Ga$_{8}$S$_{3}$SeTe$_{4}$ (Pm), bromine at the tellurium position (Br$_\text{Te}$) (site 4 of 4), 1 in 8 | r2SCAN+D4 | substitution energy E$_{sub}$ 0.51 eV
HfP$_{2}$S$_{6}$ (Fdd2), tellurium at the phosphorus position (Te$_\text{P}$), 1 in 8 | r2SCAN+D3(BJ)-ATM (remark: doubtful: it relaxed to a cell whose proportions differ from the given one's by over 8%) | substitution energy E$_{sub}$ 2.91 eV
H$_{3}$O$_{2}$Rb (Cmc2$_{1}$), cesium at the rubidium position (Cs$_\text{Rb}$), 1 in 6 | LAK (remark: doubtful: it includes the strain energy of another functional's geometry) | substitution energy E$_{sub}$ 0.09 eV
Zr2Ti2VC5 (R-3m), B substituting for C (next to 3 Ti and 3 Zr), 1 in 20 | r²SCAN | substitution energy E$_{sub}$ 1.25 eV
Bi$_{2}$MoO$_{6}$ (P4$_{2}$/mnm), niobium at the molybdenum position (Nb$_\text{Mo}$), 1 in 4 | PBEsol | substitution energy E$_{sub}$ -1.45 eV
MgCd3SeTe3 (Amm2), Cl substituting for Se, 1 in 4 | HSE06 (remark: doubtful: it includes the strain energy of another functional's geometry) | substitution energy E$_{sub}$ 0.91 eV
HfW3N2 (P4mm), O substituting for N (next to 4 Hf and 2 W), 1 in 8 | r²SCAN | substitution energy E$_{sub}$ -1.47 eV
AlLa$_{3}$MgS$_{7}$ (P6$_{3}$), chlorine at the sulfur position (Cl$_\text{S}$) (site 3 of 3), 1 in 14 | r2SCAN+rVV10 | substitution energy E$_{sub}$ 0.86 eV
F$_{2}$Sr$_{2}$Te$_{2}$Zn (P$\bar{4}$m2), bromine at the fluorine position (Br$_\text{F}$) (site 2 of 2), 1 in 8 | r²SCAN | substitution energy E$_{sub}$ 4.02 eV
HfPtTe$_{8}$Zr$_{2}$ (P3m1), selenium at the tellurium position (Se$_\text{Te}$) (site 3 of 8), 1 in 32 | r2SCAN+D3(BJ)+SOC (remark: doubtful: it includes the strain energy of another functional's geometry) | substitution energy E$_{sub}$ -0.71 eV
Sr2Cu3ZnSn4 (C222), Al substituting for Sn (site 1 of 3), 1 in 12 | PET-MAD-S 1.6 (machine-learned potential) | substitution energy E$_{sub}$ 0.12 eV
TiCuAl5 (R3m), Mn substituting for Ti, 1 in 4 | HSE06 (remark: doubtful) | substitution energy E$_{sub}$ -0.23 eV
orthorhombic magnesium metasilicate perovskite, bismuth at the magnesium position (Bi$_\text{Mg}$), 1 in 8 | r²SCAN | substitution energy E$_{sub}$ 10.10 eV
trirutile O$_{6}$Ta$_{2}$V, platinum at the tantalum position (Pt$_\text{Ta}$), 1 in 8 | r²SCAN (remark: not the ground state) | substitution energy E$_{sub}$ 7.12 eV
C15 ZrCr2 (Fd-3m), Mo substituting for Zr, 1 in 8 | PBEsol | substitution energy E$_{sub}$ 0.37 eV
CoGe$_{2}$Ni$_{3}$Si$_{2}$ (Amm2), iridium at the cobalt position (Ir$_\text{Co}$), 1 in 4 | PBEsol | substitution energy E$_{sub}$ 0.08 eV